Simulation summary

When a (100)-oriented AgIn$_2$AsS$_2$ surface (space group I-4m2) (slab: large) is calculated with the study of adsorption in HSE06 (starting from r2SCAN+rVV10's structures), the HSE06 adsorption energy of CO is -0.31 eV.

When the (001) surface of Sr2ScCrAsO3 (space group P4/nmm) is calculated with the study of adsorption in HSE06 (starting from r2SCAN's structures), the HSE06 adsorption energy of CO is -0.57 eV.

We ran the study of adsorption in HSE06 (starting from r2SCAN's structures) on a (010)-oriented AgMg$_2$InS$_4$ surface (space group Pmn2$_1$) (slab: large) and found that its HSE06 adsorption energy of CO is -0.30 eV.

When the (110) surface of GeSiS4 (space group I-4) is calculated with the study of adsorption in HSE06 (starting from r2SCAN+rVV10's structures), the HSE06 adsorption energy of CO is -0.18 eV.

When the (110) surface of CsAuSiS3 (space group C2/m) is calculated with the study of adsorption in HSE06 (starting from r2SCAN+rVV10's structures), the HSE06 adsorption energy of CO is -0.08 eV.